α-cristobalite SiO2(101) terminated by 4.9 non-geminal single silanol groups per nm², reaction O-SiH3* + H2O2 → O-SiH2(OOH)* + H2 (co-reactant's ligand exchange; following O-H* + SiH3(NiPr2) → O-SiH3* + HNiPr2; the grafted Si is bonded to one O of the surface), A = 1.63 nm² per surface cell by r2SCAN+rVV10 -> Si-O internuclear distance across the new bond in the optimized product structure 1.67 Å